Simulation summary

elementary step *C2H5 → *C2H4 + *H on tetragonal-phase MoSi2(110) with mixed Mo/Si termination
functional: RPBE//rev-vdW-DF2
remark: not checked against measurements
reaction energy (each species adsorbed separately): 0.22 eV

O vacancy near the Al2O3/In-terminated InP(001) interface, 3.3 Å into the amorphous Al2O3 from interface 2, the lower cation-terminated (001) face of InP against Al2O3, at a site bonded to 3 Al
functional: DFT (r2SCAN)
remark: one site in one model; a nearby site is lower; a lower state of another sort isn't counted; includes a wider rearrangement of the stack; a lower structure may be missing; the same calculation in HSE06 missed its lab check
effective correlation energy U (charge +1): -0.89 eV